Simulation summary

amorphous InGaZnO_x (In/Ga/Zn molar ratio 5/1/3), O atom (bonded to 1 In, 1 Ga and 2 Zn; 2.75 Å from the defect) at interstitial H (charge +1; as a hydroxyl; nearest metals In at 2.3 Å, In at 2.5 Å, In at 2.6 Å, Ga at 2.6 Å and In at 3.2 Å) | LAK on r2SCAN geometries (remark: such values missed their lab check; a learned potential made the glass) | ¹⁷O quadrupole coupling constant (C_Q) 2.41 MHz
amorphous In-Ga oxide (In:Ga = 1:1), O atom (bonded to 2 In and 1 Ga; 3.49 Å from the defect) at interstitial H (charge -1; as H on metal; nearest metals Ga at 1.7 Å, Ga at 2.2 Å, In at 2.3 Å, In at 2.9 Å and Ga at 3.1 Å) | DFT (r2SCAN) (remark: such values missed their lab check; a learned potential made the glass; usually not the lowest form at this charge; includes a lasting rearrangement of the glass) | ¹⁷O quadrupole coupling constant (C_Q) 4.20 MHz | η_Q 0.15
paired Y_Zr and V_O at the 180° DW on (010) in o-ZrO2 (Pca2_1), Pbca-type wall reversing the tetragonal pattern but keeping polar-layer registry, q = +1 complex involving a 3-coordinate O site, at (0, 0, 0) and (0.25, -0.25, -0.25) in the paraelectric parent cell, one per 54 Å² of wall | PBEsol on r2SCAN+rVV10 geometries (remark: not checked against measurements; the defect partly reverses its neighbours; the defect changes its form as the wall passes; a layer can be half reversed, so the wall's places are only nominal; uncorrected for its images' field, which can attract the wall) | E_bind (defect–wall, positive when attractive) -0.057 eV
a-InGaZnO4 (cooling rate 270 K/ps), Ga atom (bonded to 4 O; 3.91 Å from the defect) at an O vacancy holding one H (charge -1; as H on metal; the missing O was bonded to 2 In, 1 Ga and 1 Zn; nearest metals Ga at 1.8 Å, Zn at 1.9 Å, In at 2.3 Å, In at 3.5 Å and In at 3.6 Å) | LAK on r2SCAN geometries (remark: such values missed their lab check; a learned potential made the glass; metals trap two of the electrons, and in HSE06 such forms are almost never as stable as charge +1; includes a lasting rearrangement of the glass) | ⁷¹Ga QCC (C_Q) 17.9 MHz
amorphous SiO2 with 4.1 OH per nm², surface O atom (bonded to 2 Si, and to Al of the adsorbate; 1.0 Å below the adsorbate-free surface's top heavy atom) beside reacted AlHMe2 (split into C2H6Al (on O) and H (on Si)), coverage 0.69 per nm² | r2SCAN ΔSCF on r2SCAN+rVV10 geometries (remark: its lab check passed, but had no case like this; one small patch, and a learned potential made the glass; the surface is metastable, as it has a lower form; other products may be lower) | O 1s binding energy (referenced to the vacuum level of the adsorbate-free surface, calibrated to one measured line) 539.20 eV | E_B(O 1s) − E_B(substrate O 1s) 1.00 eV | initial-state O 1s chemical shift referenced to the substrate signal 1.12 eV | final-state (screening) contribution to the O 1s binding energy shift from the substrate line -0.12 eV
gas-phase electron-impact dissociative ionization e + RhCl(CO) → Rh(CO)⁺ + Cl + 2e | r2SCAN-D4//ωB97X-D3(BJ) (remark: not checked against measurements; a ground state's spin is unsure) | reaction threshold energy from thermochemistry at 0 K 11.48 eV
gaseous MoCl3(OEt), name: trichloro(ethoxo)molybdenum | ωB97M-V//ωB97X-D3(BJ) | multiplicity of the electronic ground state 3
wurtzite GaN with Sc on 25% of the cation sites, (0001) film at -2% biaxial strain, one quasi-random Ga36Sc12N48 cell | DFT (r2SCAN) (remark: the same calculation in r2SCAN+rVV10 missed its lab check) | ε∞ (E ⊥ c) 5.58 | electronic dielectric constant along [0001] 5.81
GaAs (space group F-43m, No. 216), substitutional Sb on the As site at the (111) extrinsic stacking fault, charge state 0 | r2SCAN (VASP) (remark: not checked against measurements) | segregation energy at the site closest to the fault plane (negative = bound) -0.008 eV | E_seg at the most stable site near the fault, negative for binding -0.019 eV
isolated slab with 4 metal-atom layers built from bulk ferroelectric Pca21 ZrO2 in the (101) orientation, bulk polarization along c, pristine surfaces | r2SCAN+rVV10 (remark: not checked against measurements) | d_1,2 (cation layers numbered from the P+ surface) 1.339 Å | d_2,3 (cation layers numbered from the P+ surface) 2.142 Å | d_3,4 (cation layers numbered from the P+ surface) 1.536 Å
hydrogen-free silicon oxycarbide glass with 9 atomic percent carbon (simulated as Si42C10O64), reaction Si-C + H2O → Si-OH + H-C of one molecule with one Si-C bond, at one 1.98 Å bond picked for a low product, with the attacked Si bonded to 3 O and 1 C, and the leaving C to 4 Si at angles of 108°, 108° and 120° to the bond | rev-vdW-DF2 on r2SCAN+rVV10 geometries (remark: barely checked against measurements; the glass is a bond-switching model; other bonds change too; probably about 0.2 eV too low, to judge by coupled cluster on molecules; the highest of 3 saddles; includes the molecule's move from another atom, where it may react more easily; a higher saddle may lie on the way) | reaction barrier measured from the molecule's most stable state beside the bond 1.50 eV
O-vacancy defect near the interface of an amorphous HfO2 film on amorphous In3GaZn2O8, 0.0 Å into the amorphous HfO2 from interface 2, total charge +1, reaction: H in the O vacancy → the vacancy + H on a nearby anion | DFT (r2SCAN) (remark: one path at one site in one model; the reactants have a lower arrangement; the products have a lower arrangement; not checked against measurements) | reaction energy, ΔE 1.20 eV
YAl3N4 (space group Cm), Ru on Al's site, an ordered alloy, on the 2a site with 4 N neighbours at a mean 1.95 Å | DFT (r2SCAN) (remark: the spin is unsure) | no. of unpaired electrons for defect charge +3 2 | no. of unpaired electrons for defect charge +2 1 | no. of unpaired electrons for defect charge +1 0.0 | no. of unpaired electrons for defect charge 0 1 | no. of unpaired electrons for defect charge -1 2 | on-site magnetic moment of Ru in the +3 charge state, integrated over the PAW sphere 1.05 μB
gas-phase reaction AuMe3(CO) → AuMe3 + CO | a collision-limit estimate on ωB97M(2)//PBE0-D3(BJ) (remark: not checked against measurements) | log10 k_∞ (s⁻¹), upper bound, 200 °C 7.1 | log10 k_∞ (s⁻¹), upper bound, 300 °C 9.0 | log10 k_∞ (s⁻¹), upper bound, 400 °C 10.4
gaseous CuI2, name: copper diiodide | ωB97M-V//ωB97X-D3(BJ) | contribution of iodine 5p atomic orbitals to the molecular orbital holding the excess electron in the relaxed anion 62 % | contribution of copper 3d atomic orbitals to the molecular orbital holding the excess electron in the relaxed anion 38 % | root-mean-square radius of the excess electron's orbital at the optimized anion geometry 2.3 Å
the gas-phase dissociative ionization e⁻ + Zr(MeCp)2Me → Zr(MeCp)2 + CH3⁺ + 2 e⁻ | r2SCAN-D4//ωB97X-D3(BJ) (remark: not checked against measurements) | reaction threshold energy from thermochemistry at 0 K 12.91 eV
the reaction SiBr3I* → SiBr2I* + Br* on Si-terminated NbSi2(10-12) | RPBE//rev-vdW-DF2 (remark: not checked against measurements) | reaction energy relative to isolated adsorbed species, without coadsorbate interactions -1.16 eV
non-polar orthorhombic (Pbcn) HfO2 with Ti on 6.25% of the cation sites, clamped to the polar phase's (111) plane at +2% biaxial strain, in its own lowest orientation, one quasi-random Hf30Ti2O64 cell | r2SCAN+rVV10 (remark: not checked against measurements) | min(a_pc, b_pc, c_pc) 4.973 Å | intermediate pseudocubic lattice constant 5.151 Å | max(a_pc, b_pc, c_pc) 5.531 Å
wurtzite-structure AlN containing 16.7 at.% calcium and 16.7 at.% hafnium relative to total cations, (0001) layer biaxially strained by -3%, one Al32Ca8Hf8N48 quasirandom cell, no configurational averaging | DFT (r2SCAN) (remark: not checked against measurements) | v_L along c at constant D 7.85 km s⁻¹
gas-phase reaction AlH2(MeCp) → AlH3 + cyclo[C(CH2)CHCHCHCH] | r2SCAN+rVV10//PBE0-D3(BJ) (remark: the same calculation in ωB97M-V missed its lab check) | heat of reaction, ΔH, at 298 K 216.8 kJ/mol
bare Ru(0001) surface, ordered monolayer of the alkyne C20H38 (R-C≡CH → RCC* + ½ H2, R = octadecyl), Γ = 4.54 molecules nm⁻², 2/cell | r2SCAN+rVV10 on rev-vdW-DF2 geometries (remark: not checked against measurements) | ΔE_rxn per molecule (vs uncoated surface + gas, negative if favourable) -4.18 eV | surface work function prior to functionalisation 5.16 eV
GaSb (space group F-43m, No. 216), Sn substituting for Sb at the (111) coherent twin boundary, rotation twin, q = -1 | HSE06 on r2SCAN geometries (remark: not checked against measurements) | dopant segregation energy at the site closest to the fault plane, taken from the side of the polar fault with the lower dopant energy, negative values meaning segregation is favored 0.011 eV | dopant segregation energy at the most favorable site near the fault, taken from the side of the polar fault with the lower dopant energy, negative values meaning segregation is favored 0.000 eV
F at a subsurface interstitial site of Si-terminated CoSi2(111), adsorbate density 10.1 F nm⁻² (5/cell), lowest-energy subsurface position of the weakest-bound atom for depths down to 2.58 Å, remaining adsorbates on the surface | rev-vdW-DF2 (remark: a whole plane shifted sideways, so it may depend on the slab's size; metastable, as a structure with a displaced host atom lies lower) | perpendicular height of fluorine measured from the outermost atoms of the clean surface -2.23 Å | nearest F–Si separation 1.77 Å | nearest F–Co separation 1.97 Å | distance from F to its nearest F neighbor in the adlayer 4.50 Å | Bader net atomic charge Q(F) -0.93 e
electron-impact ion-pair formation from gas-phase IrO3 giving IrO2⁺ and O⁻ | ωB97M-V//ωB97X-D3(BJ) (remark: not checked against measurements; the double hybrid and the other functionals disagree) | reaction threshold energy from thermochemistry at 0 K 13.26 eV